Calculated properties

crystal, symmetry, system, theory, remark, result
Ag1 Au1 Cu4 Ga2 Te8, Imm2, -, r²SCAN, -, calculated bandgap energy 0.00 eV
BaPb2C2O6F2, R-3m, "sheet, 1 layer", rVV10, -, CBM depth below vacuum 1.60 eV
beta-gallium(III) selenide, Cc, "gallium-site molybdenum (site 1 of 2), site fraction 1/12", r²SCAN, -, net spin magnetisation per cell 1 μ_B; largest atomic spin magnetic moment 0.672 μ_B
Sc1 Zn2, P6/mmm, -, TM, -, electronic density of states near the Fermi level (within about 0.2 eV) 0.666 states/eV per atom; average Fermi velocity 4.945 10⁵ m/s
trilayer nickelate La438, -, -, SCAN+rVV10, -, electronic density of states near the Fermi level (within about 0.4 eV) 0.229 states/eV per atom
TiPd2, I4/mmm, "Sn substituting for Ti, 1 in 9", LDA, doubtful: it includes the strain energy of another functional's geometry, ΔE_sub 0.31 eV
Cl1 Hg2 O1, P-1, -, DD-PBE0, -, calculated largest eigenvalue gap in the neighborhood of the Fermi level 2.793 eV; calculated energy of the lowest unoccupied state relative to the highest occupied state 2.793 eV
Ca1 Ge2 Rh2(100) slab, I4/mmm, 6.2 Å thick layer, r²SCAN, -, average nearest-neighbour interatomic distance 2.550 angstrom; vertical distance between the film's topmost and bottommost nuclei 4.339 angstrom; closest atom–atom distance 2.381 angstrom
AgTlI2, I4/mcm, "neutral Li interstitial, 32-atom cell", r²SCAN, -, largest host-atom relaxation distance 1.619 angstrom
ScAgTe2O8, Cmmm, -, HLE16, -, calculated bandgap energy 0.39 eV
Ni1 Pd1 Sb2 Sr1, P4/nmm, "neutral nickel-on-palladium antisite defect, 30-site supercell", rMS-RPBEl, -, electronic density of states near the Fermi level (within about 0.4 eV) 0.544 states/eV per atom
Sr4Ir2O9, P-3m1, -, MACE-MPA-0 (machine-learned potential), -, ΔEf -2.01 eV/atom
N1 Ti1 Zr3, R-3m, "nitrogen-site selenium, site fraction 1/7", GAM, -, electronic density of states near the Fermi level (within about 0.4 eV) 0.956 states/eV per atom
Ag1 Sc6 Te2, P-62m, "neutral silver-on-scandium antisite defect (4-fold site), 27 atoms per supercell, pure elements as reference", LDA, doubtful: it includes the strain energy of another functional's geometry, formation energy E_f 0.68 eV
Cl6 Mg2 Mn1, C2/m, -, HSE, doubtful, conduction-band effective mass 1.52 m_e
Al1 Co2 Mn1, P4/mmm, "neutral aluminum-site vacancy, 32-site supercell", HSE, -, electronic density of states near the Fermi level (within about 0.4 eV) 0.410 states/eV per atom; degree of spin polarisation around EF -28.98 %; net spin magnetisation per cell 49.12 μ_B; largest atomic spin magnetic moment 3.661 μ_B